Calculations on an added Sr atom in a-La2O3 (total cell charge +2, mean over cells of the lowest-energy site) with r²SCAN (remark: this method missed its lab check; a learned potential made the glass) yield a distance from Sr to its nearest atom of 2.44 Å.

With HSE06 on r2SCAN geometries, we obtain for an O atom (bonded to 2 Ga and 2 Zn at 1.88 to 2.13 Å) (the lower in coupling of 2 such) in gallium zinc oxide (amorphous, 2 Ga per 1 Zn) (defect-free quenched configuration #3) (remark: such values missed their lab check; a learned potential made the glass) a quadrupole coupling C_Q of ¹⁷O of -2.71 MHz.

Calculations on the recoil ejection of WO from the surface of W(110) surface with θ_O = 0.5 ML in threefold hollow sites and (2×1) order (single trajectory, E_recoil = 10.74 eV, whole-group kick of WO (shared ligands counted) outward along the surface normal, 10 W-W + 2 O-W anchoring bonds, W depth 1.20 Å below the highest atom, 1.13 nm² cell at 0 K) with r2SCAN molecular dynamics yield a gain in potential energy (at 16.56 fs) of 1.47 eV, a gain in potential energy (at 34.41 fs) of 3.35 eV, a gain in potential energy (at 58.41 fs) of 5.06 eV, a gain in potential energy (at 82.41 fs) of 6.56 eV, a gain in potential energy (at 112.41 fs) of 7.76 eV and a gain in potential energy (at 151.41 fs) of 8.85 eV.

Calculations on a surface Zn atom (bonded to O and 2 F, and to O of the adsorbate; 0.3 Å below the adsorbate-free surface's top heavy atom) beside intact adsorbed acetylacetone (enol) on wurtzite ZnO(10-10) bearing 11.9 F per nm² after fluorination (adsorbate coverage of 0.75 per nm²) with r2SCAN ΔSCF on r2SCAN+rVV10 geometries (remark: its lab check passed, but had no case like this; the surface is metastable, as it has a lower form; its calibration, in a metal, may not carry over; at best metastable, as a reacted form is lower; a bond of the surface opens) yield a core-level Zn 2p3/2 binding energy (from the vacuum level of the adsorbate-free surface, calibrated to one measured line) of 1028.48 eV.

With r²SCAN, we obtain for zinc at the tin position complexed with nitrogen at the oxygen position in cassiterite (SnO2) (charge +2, C1 symmetry, atom: the defect's N, with 2 O and 1 Zn as neighbours) a single-atom (Einstein) wavenumber (stiffest axis, with all other atoms held) of 818 cm-1, a single-atom (Einstein) wavenumber (middle axis, with all other atoms held) of 666 cm-1 and a single-atom (Einstein) wavenumber (softest axis, with all other atoms held) of 343 cm-1.

With r2SCAN+rVV10, we obtain for ML GeS (structure type: SnS) (at +4% biaxial strain, in a form that is relaxed from a start with the two planes slid opposite ways, and the metals close together between the chalcogens, on the polar form's lattice) (remark: not checked against measurements) an energy relative to the polar form of 13.62 meV per 4-atom cell.

Calculations on a 3H-decorated Si vacancy near the HfO2/Si(001) interface (in the silicon, 3.1 Å away from interface 1 with HfO2, top (001) face) with r²SCAN (remark: one site in one model; includes a wider rearrangement of the stack; not checked against measurements) yield a binding energy (positive if bound) relative to 3 free H atoms (charge 0 before and after) of 8.78 eV and a binding energy (positive if bound) relative to 3 free H atoms (Fermi level at the CBM of Si) of 8.80 eV.

With r2SCAN molecular dynamics, we obtain for one impact of a neutral 5 eV H atom on bare TiN(100) surface (0° (normal) incidence, 1.08 Å from N at the surface top and 1.12 Å from Ti 0.2 Å below the top, 0 K, depth below the topmost host atom, negative for positions above it) (remark: the total energy wasn't well conserved; one trajectory, not a mean; leaves out the loss to the electrons, which may be larger) a gain in potential energy (at 13 fs) of 3.93 eV, a gain in potential energy (at 15.2 fs) of 1.03 eV, a gain in potential energy (at 19.7 fs) of 0.07 eV, a gain in potential energy (at 22 fs) of 0.22 eV, a gain in potential energy (at 24.3 fs) of 0.27 eV and a gain in potential energy (at 28.9 fs) of 0.67 eV.

Calculations on magnesium at the silicon position in Pd2Si [P-62m, #189] (lowest-energy inequivalent site, rich limits bounded by the elemental phases or spontaneous vacancy formation, competing compounds not considered) with RPBE on r2SCAN geometries (remark: not checked against measurements) yield a solution energy (Pd-rich, Mg from bulk Mg) of -1.86 eV and a solution energy (Si-rich, Mg from bulk Mg) of 0.12 eV.

With PBEsol ΔSCF on r2SCAN geometries, we obtain for tin at the gallium position complexed with carbon at the arsenic position in GaAs (charge 0, atom: Sn with 1 C at 2.21 Å and 3 As at 2.64 Å, part of the defect) (remark: such values missed their lab check, which had only other elements; one k-point can split like atoms by about 0.3 eV) a core-level Sn 3d binding-energy shift (relative to Sn on Ga's site at charge +1) of -0.25 eV.

Calculations on the first TS for hydrolysing the Si-O bond of the Si(OSiH3)2(OH)-OH cluster, a model of SiO2, in acid with H3O⁺ in water (3 further explicit waters, etchant at 1 mol/L, associative path; at this point: Si-O forms) with ωB97M-V/SMD//B3LYP-D4 yield a Si-O Wiberg bond order (bond to the leaving group) of 0.52, an intrinsic atomic orbital charge on the central Si of 1.93 e, an intrinsic atomic orbital charge on the leaving O of -0.72 e and a Si-O Wiberg bond order (forming bond) of 0.20.

With LAK on r2SCAN geometries, we obtain for an O atom (bonded to 3 In and 1 Ga; 3.38 Å from the defect) at interstitial H (charge -1; as H on metal; nearest metals In at 1.8 Å, In at 2.0 Å, Ga at 3.1 Å, Ga at 3.5 Å and Ga at 3.7 Å) in amorphous In-Ga oxide (In:Ga = 1:1) (remark: such values missed their lab check; a learned potential made the glass; usually not the lowest form at this charge) a quadrupole coupling C_Q of ¹⁷O of 1.87 MHz.

Calculations on a surface Ti atom (bonded to 2 F and 4 O, and to O of the adsorbate; 1.5 Å below the adsorbate-free surface's top heavy atom) beside intact adsorbed acetic acid on fluorine-terminated anatase TiO2(101) with 5.2 terminal and 5.2 bridging F atoms per square nanometre (adsorbate coverage of 0.86 per nm²) with r2SCAN+rVV10 yield a shortest bond length Ti-F of 1.81 Å, a longest bond length Ti-F of 1.98 Å, a shortest bond length Ti-O of 1.89 Å, a longest bond length Ti-O of 2.14 Å and a bond length Ti-O (to the adsorbate) of 2.14 Å.

With transition-state theory with Eckart tunneling on CCSD(T)//ωB97X-D3(BJ), we obtain for NiCl2 + CH4 → NiH(CH3)Cl2 (gas phase, oxidative addition) (remark: the same calculation in ωB97M-V missed its lab check on rates; needs a change of spin, so may be far slower; may be far slower at low pressure; a path in another spin may be far faster; its basis overbinds saddles with such heavy atoms, so the barrier is probably too low) a log10 of the rate constant in cm³ molecule⁻¹ s⁻¹ (100 °C, triplet path, high-pressure limit) of -45.4, a log10 of the rate constant in cm³ molecule⁻¹ s⁻¹ (200 °C, triplet path, high-pressure limit) of -37.8, a log10 of the rate constant in cm³ molecule⁻¹ s⁻¹ (300 °C, triplet path, high-pressure limit) of -32.9 and a log10 of the rate constant in cm³ molecule⁻¹ s⁻¹ (400 °C, triplet path, high-pressure limit) of -29.4.

With transition-state theory with Eckart tunneling on r2SCAN-D4//ωB97X-D3(BJ), we obtain for the gas-phase oxidative addition IrCp + NH3 → IrH(NH2)Cp (remark: the same calculation in ωB97M-V missed its lab check on rates; in ωB97M-V at 300 °C it's limited by collisions, so only an upper bound; needs a change of spin, so may be far slower; overstated, as the saddle lies below the reactants; may be far slower at low pressure; strong spin-orbit coupling is left out) a log10 of the rate constant in cm³ molecule⁻¹ s⁻¹ (100 °C, triplet path, high-pressure limit) of -9.3, a log10 of the rate constant in cm³ molecule⁻¹ s⁻¹ (200 °C, triplet path, high-pressure limit) of -9.2, a log10 of the rate constant in cm³ molecule⁻¹ s⁻¹ (300 °C, triplet path, high-pressure limit) of -9.2 and a log10 of the rate constant in cm³ molecule⁻¹ s⁻¹ (400 °C, triplet path, high-pressure limit) of -9.1.

With RPBE//rev-vdW-DF2, we obtain for the surface reaction CH2CHCHC_ads → CHCHCHC_ads + H_ads on RuAl(110), Al/Ru termination an activation barrier from the adsorbed reactant of 0.36 eV.